Calculated properties

At the r2SCAN level, CdAl4Sb4S [R3m] shows a hole effective mass (harmonic mean over directions) of 0.230 m0.

According to PBEsol, MgZn4S3Se2 [I-4m2] (with the lattice vectors of CdZn4S3Se2) has a hole effective mass (harmonic mean over directions) of 0.369 m0, a Hill-averaged shear modulus GH of 27.23 GPa, a VRH Young's modulus of 71.48 GPa, a stiffness matrix element C11 of 110.1 GPa and a stiffness matrix element C12 of 28.06 GPa.